Computed values

AuSiAs in F-43m / DFT-PBEsol / volume: 19.5 Å³/atom
YSc2GaN4 in P1 / DFT-PBEsol / directionally averaged hole effective mass (harmonic mean): 0.404 m_e
Ti4VN5 in R-3m, +2.25% biaxial strain in the (11-20) plane, other dimensions held / DFT-r2SCAN / mean NN distance: 2.125 Å / shortest N–neighbor distance in the first coordination shell: 2.112 Å / longest N–neighbour distance in the first coordination sphere: 2.172 Å
PtFeB in Cm / MACE-MPA-0 (machine-learned potential) / volume: 11.1 Å³/atom
WMo2NbS8 in Imm2 / optB88-vdW / formation energy per atom: -1.10 eV atom⁻¹
V2MnAg6F18 in P-1 / PBE+U / total magnetic moment per atom: 0.18 μ_B/atom
MoNbS4 in P-6m2, +3% biaxial strain in the (0001) plane, other dimensions held / WC (remark: doubtful: it includes the strain energy of another functional's geometry) / E_strain: 24.03 meV/atom
Al2AsSb in Pmn21 / DFT-PBEsol (remark: doubtful) / volume: 25.9 Å³/atom
ordered W0.25Mo0.75 in Pmma / DFT-PBEsol / volume: 15.5 Å³/atom
W3S4Se2, sheet, +1.2% biaxial strain in its plane / GLLB-SC / directionally averaged hole effective mass (harmonic mean): 1.773 m_e
Cd2PbSeTe2 in Imm2, at 6 GPa / DFT-PBEsol / volume: 31.6 Å³/atom
NbGe2 in Pnma / DFT-PBE / near-Fermi-level density of states (DOS, window half-width ≈ 0.4 eV): 0.550 states/eV per atom
ZnSn2CuO4 in P4mm / rev-vdW-DF2 / volume: 16.6 Å³/atom
In3PSb2 in I4/mmm, +1.6% uniaxial strain along [001], other dimensions held / DFT-PBE / near-Fermi-level density of states (DOS, window half-width ≈ 0.2 eV): 0.612 states/eV per atom / E_strain: 1.634 meV/atom / σ (uniaxial, tension positive): 1.163 GPa
K2S in Fm-3m / GW (G0W0@PBE) / calculated band gap: 4.35 eV
GaFe3O in Pm-3m / WC / total magnetic moment per atom: 1.05 μ_B/atom